We ran r²SCAN on intermetallic Ho2Ni2Pb in Cmmm and found that its energy below which phonons contribute half of the electrical resistivity at 77 K is 8.8 meV. We ran PBEsol with spin–orbit coupling on ThMg2 in Fd-3m and found that its energy below which phonons contribute half of the electrical resistivity at 77 K is 6.9 meV. We ran r²SCAN on NdPdGe2 in Cmcm and found that its energy below which phonons contribute half of the electrical resistivity at 77 K is 9.8 meV. We ran r²SCAN on beta-brass (CuZn) in Pm-3m and found that its energy below which phonons contribute half of the electrical resistivity at 77 K is 10 meV. When Nb2CS MAX phase is calculated with r²SCAN, the energy below which phonons contribute half of the electrical resistivity at 77 K is 14 meV. We ran r²SCAN on Ni6BP2 in P-62m and found that its energy below which phonons contribute half of the electrical resistivity at 77 K is 13 meV. We ran r²SCAN on niobium gallium tin carbide (Nb4GaSnC2) in P-6m2 and found that its energy below which phonons contribute half of the electrical resistivity at 77 K is 17 meV. We ran r²SCAN on intermetallic NiIr2 in Immm and found that its energy below which phonons contribute half of the electrical resistivity at 77 K is 17 meV. When Hf4AlAs in I422 is calculated with r²SCAN, the energy below which phonons contribute half of the electrical resistivity at 77 K is 13 meV. When BaAuGe3 in I4mm is calculated with PBEsol with spin–orbit coupling, the energy below which phonons contribute half of the electrical resistivity at 77 K is 11 meV. We ran PBEsol with spin–orbit coupling on Cu3Au-type ZrIr3 and found that its energy below which phonons contribute half of the electrical resistivity at 77 K is 17 meV. We ran r²SCAN on lutetium tin carbide (Lu3SnC) in Pm-3m and found that its energy below which phonons contribute half of the electrical resistivity at 77 K is 11 meV.